rev-vdW-DF2//r²SCAN+rVV10 predicts that the reaction O-H* + SiH2(NEt2)2 → O-SiH2(NEt2)* + HNEt2 (SiH2(NEt2)2 = bis(diethylamino)silane) at a full inhibitor layer of (dimethylamino)trimethylsilane (bound by SiMe3(NMe2) + H* → SiC3H9* + C2H7N; 2.8 per nm²), less one molecule per cell, on amorphous SiO2 with 4.1 OH per nm² (1.45 nm² cell) (remark: not checked against measurements; one patch of a glass that a learned potential made; the slab has a lower form) has a transition-state energy relative to the separated reactants of -0.15 eV, a surface reaction barrier starting from the adsorbed state of 0.49 eV, a transition-state energy difference between the inhibited and uninhibited surfaces (inhibited − uninhibited, each at its best site) of 0.71 eV, a ΔE_rxn (separated reactants → adsorbed products) of -0.91 eV and an overall reaction energy, separated reactants to separated products of -0.54 eV.
ωB97M-V//r²SCAN+rVV10 predicts that the reaction [C2H3O2]* + Mo(PhEt)2 → [C2H3O2]Mo(PhEt)* + PhEt (Mo(PhEt)2 = bis(ethylbenzene)molybdenum) at a full inhibitor layer of acetic acid (bound by AcOH + NH2* → C2H3O2* + NH3; 4.3 per nm²), less one molecule per cell, on amorphous Si3N4 with 4.3 NH2 and 4.3 NH per nm² (1.16 nm² cell) (remark: not checked against measurements; from a constrained structure, not a true saddle; its edge-sharing tetrahedra may be unusually reactive; one patch of a glass that a learned potential made; the constraint may raise the top; the slab has a lower form) has a transition-state energy relative to the separated reactants of 0.94 eV and a surface reaction barrier starting from the adsorbed state of 2.22 eV.
rev-vdW-DF2//r²SCAN+rVV10 gives the reaction HfCl4 → HfCl3* + Cl* at a full inhibitor layer of pyridine (bound by pyridine → pyridine*; 2.5 per nm²) on clean Ru(0001) surface (in-plane cell area 1.57 nm²) (remark: not checked against measurements; the inhibitors move aside, over an unknown barrier) a transition-state energy relative to the separated reactants of -0.72 eV, a surface reaction barrier starting from the adsorbed state of 0.24 eV, a transition-state energy difference between the inhibited and uninhibited surfaces (inhibited − uninhibited, each at its best site) of 1.60 eV and a ΔE_rxn (separated reactants → adsorbed products) of -1.68 eV.
r²SCAN+rVV10 predicts that the reaction HfCl4 → HfCl3* + Cl* at a full inhibitor layer of ethanol (bound by EtOH → C2H5O* + ½ H2; 6.7 per nm²), less one molecule per cell, on clean W(110) surface (in-plane cell area 1.48 nm²) (remark: not checked against measurements; from a constrained structure, not a true saddle; the inhibitors move aside, over an unknown barrier; the reference layer relaxed to a lower form; the top may be a constrained point on the way into the layer) has a transition-state energy relative to the separated reactants of 0.00 eV and a transition-state energy difference between the inhibited and uninhibited surfaces (inhibited − uninhibited, each at its best site) of 3.02 eV.